tetragonal BiOF(001) with a cubic InP(100) overlayer
functional: r2SCAN+rVV10 with HSE06 band edges
valence band offset E<sub>v</sub>(InP) − E<sub>v</sub>(BiOF): 3.07 eV
conduction band offset E<sub>c</sub>(InP) − E<sub>c</sub>(BiOF): 0.247 eV